Simulation summary

outward diffusion of O at the stepped Rh(211) surface, the most weakly bound atom of an adsorbed layer of 5.6 O atoms/nm² (4 per cell), with the others left on the surface, from its most stable site up to 2.15 Å deep to that on the surface | r2SCAN+rVV10 + harmonic transition-state theory on rescaled rev-vdW-DF2 geometries and vibrations (remark: not checked against measurements; the slab may have a lower magnetic state) | decadic logarithm of the 200 °C rate coefficient in s⁻¹: 8.2 | decadic logarithm of the 300 °C rate coefficient in s⁻¹: 9.0 | decadic logarithm of the 400 °C rate coefficient in s⁻¹: 9.7
outward diffusion of H at the Mo(111) surface, 1.9 H atoms/nm², from its most stable site up to 2.15 Å deep to that on the surface, no tunneling | rev-vdW-DF2 + harmonic transition-state theory (remark: this method missed its lab check; run without spin, though it may be magnetic) | decadic logarithm of the 200 °C rate coefficient in s⁻¹: 9.2 | decadic logarithm of the 300 °C rate coefficient in s⁻¹: 9.9 | decadic logarithm of the 400 °C rate coefficient in s⁻¹: 10.4
borophosphosilicate glass with a 3:2:14 molar ratio of boron to phosphorus to silicon (model composition Si₂₈B₆P₄O₇₅), reaction B-O + CH3OH → B-OCH3 + H-O of one molecule with one B-O bond, at one 1.37 Å bond picked for a low transition state, with the attacked B bonded to 3 O, and the leaving O to 1 B and 1 Si at an angle of 125° to the bond | transition-state theory on r2SCAN+rVV10 (remark: not checked against measurements; the glass is a bond-switching model; may be several orders of magnitude too high; no tunnelling or back reaction) | lg k at 25 °C (rate constant k in s⁻¹, reactant molecule already beside the bond): -5.1 | log10 of the number of reactions per bond per second at 25 °C when equilibrated with the gas at 1 bar: -5.1